Computed values

- ordered Cd₀.₅Zn₀.₅S(110) surface (space group I4̄2d), 6.0 Å thick: HSE06 calculated direct gap E_g,dir 3.083 eV
- Ga₂CaO₄ (space group Fd3̄m), neutral vacancy on the Ca sublattice, supercell of 28 atoms: DD-RSH-CAM calculated E_LUMO − E_HOMO 3.431 eV, total spin magnetic moment of the cell 2 μB, largest single-site spin moment (m_max) 0.538 μB
- TaNb4Ga3 (space group C2/c): HISS density of states within about 0.4 eV of the Fermi energy 0.434 states/eV per atom
- RuBa₂NaO₆(110) surface (space group Fm3̄m), 8.7 Å thick: HSE06 (remark: doubtful: it includes the strain energy of another functional's geometry) surface energy γ 0.4 J/m²
- HfSeTe (space group P3̄m1), atomically thin sheet, 3L: LDA (remark: doubtful) work function Φ 5.0 eV
- ordered Cd₀.₅Zn₀.₅PbAs₂ (space group I4̄): HSE06 (remark: doubtful: it includes the strain energy of another functional's geometry) E_f -0.1 eV per atom
- MoCu₇Au₈ (space group Fmmm), near configuration: r2SCAN (remark: doubtful) binding energy E_b of the defect pair (negative for attraction) -1.558 eV
- ordered Cd₀.₂₅Zn₀.₇₅Se₀.₅Te₀.₅(112̄0) surface (space group P3m1), 4.2 Å thick: rMS-RPBEl CBM depth below vacuum 2.9 eV
- W₃Ta₅ (space group P4/mmm), Pb at the Ta position (site 3 of 3), 1 out of 20: BEEF-vdW substitution energy E_sub 2.5 eV
- TaGaSr₂O₆ (space group Fm3̄m), neutral vacancy on the Sr sublattice, supercell of 40 atoms: PBEsol calculated largest energy gap near the Fermi level 4.115 eV, calculated E_LUMO − E_HOMO 0.000 eV
- HfScN(112̄0) surface (space group P3m1), 4.8 Å thick: PBEsol work function Φ 3.1 eV
- Ir₅TiMg₂B₂ (space group P4/mbm): BEEF-vdW (remark: doubtful) density of states within about 0.4 eV of the Fermi energy 0.230 states/eV per atom